## PtRh3Ni3 (space group R-3)
DFT-r2SCAN results
asymmetry parameter of the electric field gradient at Rh: 0.55